crystal  space group  method  remark  enthalpy of formation [eV atom⁻¹]
hexagonal Ni3GeSi  P-6m2  vdW-DF  doubtful: it includes the strain energy of another functional's geometry  -0.2